Crystal, Symmetry, Functional, Result, experimental value
Ba3Ta3O10, Cmcm, DFT (r2SCAN), mass per unit volume 7.93 g/cm^3; formation energy with respect to competing phases 13 meV per atom; cohesive energy of the solid 6.91 eV atom⁻¹; density of states at the Fermi energy 0.23 per eV per atom, -
orthorhombic KNaB₂Te₂O₁₀, #33, DFT (r2SCAN), mass per unit volume 4.40 g/cm^3; formation energy with respect to competing phases -7 meV per atom; cohesive energy of the solid 4.73 eV atom⁻¹, -
rhombohedral NaVO₃, #160, r2SCAN+U, mass per unit volume 3.73 g/cm^3, "NaVO3 (β, metamunirite, Pnma): density 2.92 g/cm³ (calculated from unit cell, X-ray)"
Lu15MgTi7TaO40, P1, r2SCANh, mass per unit volume 7.15 g/cm^3; formation energy with respect to competing phases 78 meV per atom, -
trigonal CsAl₂Hf₄N₃, #147, r2SCAN+rVV10, mass per unit volume 6.48 g/cm^3; formation energy with respect to competing phases 178 meV per atom; cohesive energy of the solid 6.12 eV atom⁻¹; density of states at the Fermi energy 0.35 per eV per atom, -
monoclinic Cu₄NiPt₄IrTe₁₁I₄, #12, r2SCAN+rVV10, mass per unit volume 8.10 g/cm^3; formation energy with respect to competing phases 98 meV per atom; cohesive energy of the solid 3.71 eV atom⁻¹; density of states at the Fermi energy 0.21 per eV per atom, -
monoclinic IrGe₂, #10, DFT (r2SCAN), mass per unit volume 11.11 g/cm^3; formation energy with respect to competing phases 28 meV per atom; cohesive energy of the solid 5.20 eV atom⁻¹; density of states at the Fermi energy 0.24 per eV per atom, -
3C-SiC, -, DFT (r2SCAN), mass per unit volume 3.22 g/cm^3; formation energy with respect to competing phases -299 meV per atom; cohesive energy of the solid 6.44 eV atom⁻¹, "density 3.16 g/cm³ (β), cohesive energy 6.34 eV per atom (β (cubic))"
triclinic V₇S₁₃, #1, DFT (r2SCAN), mass per unit volume 3.55 g/cm^3; formation energy with respect to competing phases 23 meV per atom; cohesive energy of the solid 4.63 eV atom⁻¹, -
CsCl-type MgPd, #221, DFT (r2SCAN), mass per unit volume 6.91 g/cm^3; formation energy with respect to competing phases -78 meV per atom; cohesive energy of the solid 3.62 eV atom⁻¹; density of states at the Fermi energy 0.40 per eV per atom, -
rhombohedral YZr₁₅O₁₂N₁₃, #146, DFT (r2SCAN), mass per unit volume 5.74 g/cm^3; formation energy with respect to competing phases 45 meV per atom; cohesive energy of the solid 7.18 eV atom⁻¹, -
tetragonal K₂Ba₁₀Sb(BO₃)₆I, #140, DFT (r2SCAN), mass per unit volume 4.78 g/cm^3; formation energy with respect to competing phases 36 meV per atom; cohesive energy of the solid 5.77 eV atom⁻¹, -
tetragonal CdAu₂O₄, #88, r2SCAN+rVV10, mass per unit volume 10.81 g/cm^3; formation energy with respect to competing phases -132 meV per atom; cohesive energy of the solid 3.54 eV atom⁻¹, -
monoclinic Li₂H₄TeO₆, #15, r2SCAN+rVV10, mass per unit volume 3.75 g/cm^3; formation energy with respect to competing phases -12 meV per atom; cohesive energy of the solid 3.91 eV atom⁻¹, -
tetragonal SrCdSiS₄, #82, r2SCAN+rVV10, mass per unit volume 3.61 g/cm^3; cohesive energy of the solid 4.22 eV atom⁻¹, "SrCdSiS4 (orthorhombic): density 3.559 g/cm³ (single crystal, calculated from X-ray cell)"
Sr2GaCrO6, Fm-3m, r2SCAN+U, mass per unit volume 5.79 g/cm^3; formation energy with respect to competing phases 103 meV per atom, -